Calculated properties

compound; symmetry; theory; reflectance (450 nm) [%]; reflectance (550 nm) [%]; reflectance (633 nm) [%]; reflectance (650 nm) [%]
ScNbB3; Cmcm; r²SCAN; 45; 46; 46; 46
Pt₇InBi₂P₂; I4/mmm; r²SCAN; 63; 65; 62; 61
Nb5Ga2Sb; I4/mcm; r²SCAN; 49; 50; 51; 51
Ti2MoAl; Fm-3m; r²SCAN; 54; 54; 55; 56
CaPd₂Cu₃; P6/mmm; r²SCAN; 47; 53; 59; 59
ZrCuIn; F4̄3m; r²SCAN; 48; 51; 47; 47
Au₅Al; C2/m; r²SCAN; 52; 69; 77; 79
C14 Laves phase ErTc₂; -; r²SCAN; 62; 63; 65; 66
Ba₂In₂Bi₂As; C2/m; r2SCAN+rVV10; 48; 45; 51; 53
La₄Ag₃Au; P4/mmm; r²SCAN; 46; 59; 51; 52
SrRhPdAl₅; Imm2; r²SCAN; 50; 54; 61; 63
NbPd₂; Immm; r²SCAN; 53; 51; 56; 56
MgZrPt; Pnma; r²SCAN; 45; 44; 47; 48
Ti₁₀Ga₃As₃; P6̄2m; r²SCAN; 44; 56; 54; 54
Ba2Au4InAl3; P-4m2; r²SCAN; 62; 71; 69; 68
Hf3Pt2CuZn3; P-62m; r²SCAN; 54; 56; 59; 59
Y2TiRuSi2; P-4m2; r²SCAN; 44; 43; 52; 52
Ag₅Ga; C2/m; r²SCAN; 74; 78; 81; 82
Y₃Au₂; P4/mbm; r²SCAN; 53; 63; 65; 66
Hf₄Se; I4̄2d; r²SCAN; 50; 53; 55; 54
Hf3NiIr2Zn2Al; Amm2; r²SCAN; 53; 51; 51; 52
ScZn₂; Imma; r²SCAN; 40; 47; 58; 59
YPdP; P6₃/mmc; r²SCAN; 40; 47; 46; 47
RhPd₄Pt₄; I4/mmm; r²SCAN; 69; 74; 76; 77